Task: estimate the transition-state theory on ωB97M-V//r2SCAN+rVV10 result for (cyclopentadienyl)tris(dimethylamido)hafnium adsorbed on amorphous HfO2 with 6.7 F per nm² (1.19 nm² cell, gas at 10 Pa) (remark: not checked against measurements; one patch of a glass that a learned potential made; the slab has a lower form).
Answer: log10 of the equilibrium fractional coverage by the intact molecule, ignoring reactions (250 °C) 0.0

Task: estimate the transition-state theory on optB88-vdW//r2SCAN+rVV10 result for bis(N,N'-diisopropylacetamidinato)cobalt adsorbed on methyl-functionalized amorphous SiO$_2$ (model of SiOCH) with 2.8 Si-CH$_3$/nm² and 1.4 OH/nm² (surface cell area 1.45 nm², p = 10 Pa) (remark: not checked against measurements; one patch of a glass that a learned potential made; the slab may have a lower form).
Answer: log10 of the equilibrium fractional coverage by the intact molecule, ignoring reactions (250 °C) -3.1

Task: estimate the transition-state theory on rev-vdW-DF2//r2SCAN+rVV10 result for bis(cyclopentadienyl)cobalt adsorbed on a full inhibitor layer of butanethiol (bound by BuSH → C4H9S* + ½ H2; 6.1 per nm²) on bare Co(0001) (1.47 nm² cell, gas at 10 Pa) (remark: not checked against measurements; its electronic state is in doubt; with estimated vibrations).
Answer: log10 of the equilibrium fractional coverage by the intact molecule, ignoring reactions (250 °C) -10.4

Task: estimate the transition-state theory on rev-vdW-DF2//r2SCAN+rVV10 result for dimethylbis(methylcyclopentadienyl)hafnium adsorbed on a full inhibitor layer of (dimethylamino)trimethylsilane (bound by SiMe3(NMe2) → SiC5H14N* + ½ H2; 2.0 per nm²), less one molecule per cell, on clean W(110) (surface cell area 1.48 nm², p = 10 Pa) (remark: not checked against measurements; with estimated vibrations).
Answer: log10 of the equilibrium fractional coverage by the intact molecule, ignoring reactions (250 °C) 0.0

Q: What does transition-state theory on rev-vdW-DF2//r2SCAN+rVV10 give for Mo(CO)6 adsorbed on a full inhibitor layer of butyltrihydroxysilane (bound by Si(nBu)(OH)3 → SiC4H11O3* + ½ H2; 5.6 per nm²), less one molecule per cell, on clean (100)-oriented TiN surface (surface cell area 1.78 nm², p = 10 Pa) (remark: not checked against measurements; its electronic state is in doubt; with estimated vibrations)?
A: The log10 of the equilibrium fractional coverage by the intact molecule, ignoring reactions (250 °C) is -8.5.

Task: estimate the transition-state theory on rev-vdW-DF2//r2SCAN+rVV10 result for H2 adsorbed on a full inhibitor layer of 2,2,6,6-tetramethyl-3,5-heptanedione (enol) (bound by Hthd → C11H19O2* + ½ H2; 1.9 per nm²) on clean Ru(0001) (surface cell area 1.57 nm², p = 10 Pa) (remark: r2SCAN+rVV10 missed its lab check on layers' densities and losses).
Answer: log10 of the equilibrium fractional coverage by the intact molecule, ignoring reactions (250 °C) -6.0

Task: estimate the transition-state theory on r2SCAN+rVV10 result for H2 adsorbed on a full inhibitor layer of butylphosphonic acid (bound by BuPO3H2 + OH* → PC4H10O3* + H2O; 3.4 per nm²) on amorphous MoO3 with 4.1 OH per nm² (a model of molybdenum's native oxide) (1.46 nm² cell, gas at 10 Pa) (remark: this method missed its lab check on layers' densities and losses; one patch of a glass that a learned potential made; the reference surface relaxed to a lower form).
Answer: log10 of the equilibrium fractional coverage by the intact molecule, ignoring reactions (250 °C) -7.7

Task: estimate the transition-state theory on optB88-vdW//r2SCAN+rVV10 result for H2 adsorbed on amorphous Ta$_2$O$_5$ with 4.7 OH·nm⁻² following the surface reaction O-H* + Ru(cymene)(chd) → O-Ru(cymene)(chd·H)* (surface cell area 1.27 nm², p = 10 Pa) (remark: not checked against measurements; one patch of a glass that a learned potential made; the slab has a lower form).
Answer: log10 of the equilibrium fractional coverage by the intact molecule, ignoring reactions (250 °C) -7.6